Simulation summary

the reaction 3 Rh(Me-amd)(CO)2(g) + 4 SiH4(g) → Rh3Si4(s) + 9/4 HMe-amd(g) + 3/4 CH3NCCH2(g) + 3/4 HCN(g) + 6 CO(g) + 8 H2(g) (HMe-amd: N,N'-dimethylacetamidine, Me-amd: N,N'-dimethylacetamidinate) was studied in ωB97M-V with measured sublimation enthalpies and rev-vdW-DF2's formation energy of the solid (remark: this method missed its lab check), where its reaction enthalpy ΔH at T = 298 K equals -3.93 eV.

the reaction MoO2I2(g) + 2/3 NH3(g) → Mo(s) + 1/3 N2(g) + O2(g) + 2 HI(g) was studied in CCSD(T) with measured sublimation enthalpies, where its reaction enthalpy ΔH at T = 298 K equals 4.89 eV.

Within CCSD(T) with measured sublimation enthalpies, the reaction Rh(EtCp)(CO)2(g) → Rh(s) + 19/20 cyclo[C(CHCH3)CHCHCHCH](g) + 2 CO(g) + 7/20 CH4(g) is found to have a reaction enthalpy ΔH at T = 298 K of 1.48 eV.

Within CCSD(T) with measured sublimation enthalpies and rev-vdW-DF2's formation energy of the solid, the reaction NbCl5(g) + 11/2 Si2Cl6(g) + H2(g) → NbSi2(s) + 9 SiCl4(g) + 2 HCl(g) is found to have a reaction enthalpy ΔH at T = 298 K of -2.69 eV.

conversion of one Ru(PF3)5(g) with 5 N2O(g) to Ru(s), releasing 5 POF3(g) and 5 N2(g) was studied in ωB97M(2) with measured sublimation enthalpies (remark: the same calculation in ωB97M-V missed its lab check), where its reaction enthalpy ΔH at T = 298 K equals -16.38 eV.

the reaction IrF6(g) + (CH3)2NNH2(g) → Ir(s) + 2 HCN(g) + 6 HF(g) was studied in CCSD(T) with measured sublimation enthalpies, where its reaction enthalpy ΔH at T = 298 K equals -6.03 eV.

Within ωB97M(2) with measured sublimation enthalpies and rev-vdW-DF2's formation energy of the solid, the net ALD reaction Mo(CO)6(g) + 2 SiH3CH3(g) → MoSi2(s) + 2 CH4(g) + 2 H2(g) + 6 CO(g) (remark: the same calculation in ωB97M-V missed its lab check) is found to have a reaction enthalpy ΔH at T = 298 K of 0.87 eV.

the reaction NiCp(NO)(g) + 4 SiH2I2(g) → NiSi2(s) + CpH(g) + 2 SiI4(g) + 7/2 H2(g) + NO(g) was studied in ωB97M(2) with measured sublimation enthalpies and rev-vdW-DF2's formation energy of the solid (remark: the same calculation in ωB97M-V missed its lab check), where its reaction enthalpy ΔH at T = 298 K equals -0.11 eV.

Within ωB97M(2) with measured sublimation enthalpies and rev-vdW-DF2's formation energy of the solid, the reaction 3 Ir(CH2CHCH2)3(g) + 5/3 Si3H8(g) → Ir3Si5(s) + 9 CH3CHCH2(g) + 13/6 H2(g) (remark: the same calculation in ωB97M-V missed its lab check) is found to have a reaction enthalpy ΔH at T = 298 K of -10.03 eV.

the reaction 1/2 Co2(CO)8(g) + 2/3 Si3H8(g) → CoSi2(s) + 4 CO(g) + 8/3 H2(g) was studied in ωB97M-V with measured sublimation enthalpies and rev-vdW-DF2's formation energy of the solid (remark: this method missed its lab check), where its reaction enthalpy ΔH at T = 298 K equals -1.59 eV.

the reaction 3 Mo(CO)6(g) + SiH4(g) → Mo3Si(s) + 18 CO(g) + 2 H2(g) was studied in ωB97M-V with measured sublimation enthalpies and rev-vdW-DF2's formation energy of the solid (remark: this method missed its lab check), where its reaction enthalpy ΔH at T = 298 K equals 5.07 eV.

Within ωB97M-V with measured sublimation enthalpies and rev-vdW-DF2's formation energy of the solid, the reaction 3 Al(CH3)3(g) + NiCl2(g) → NiAl(s) + 2 Al(CH3)2Cl(g) + 5 CH3(g) (remark: this method missed its lab check) is found to have a reaction enthalpy ΔH at T = 298 K of 3.82 eV.

the reaction TiCl4(g) + 13/3 Al(CH3)3(g) + 13/2 H2(g) → Al3Ti(s) + 4/3 AlCl3(g) + 13 CH4(g) was studied in ωB97M-V with measured sublimation enthalpies and rev-vdW-DF2's formation energy of the solid (remark: this method missed its lab check), where its reaction enthalpy ΔH at T = 298 K equals -9.29 eV.

Within ωB97M(2) with measured sublimation enthalpies and rev-vdW-DF2's formation energy of the solid, the reaction Sc(Me-amd)Cp2(g) + 3 Al(CH3)3(g) → Al3Sc(s) + 21/5 CpH(g) + 2 HCN(g) + 47/5 H2(g) (Me-amd: N,N'-dimethylacetamidinate) (remark: the same calculation in ωB97M-V missed its lab check) is found to have a reaction enthalpy ΔH at T = 298 K of 10.49 eV.

the conversion of CoH(PF3)4(g) + AlH(CH3)2(g) into CoAl(s) + 4 PF3(g) + 2 CH4(g) was studied in ωB97M(2) with measured sublimation enthalpies and rev-vdW-DF2's formation energy of the solid (remark: the same calculation in ωB97M-V missed its lab check), where its reaction enthalpy ΔH at T = 298 K equals 1.30 eV.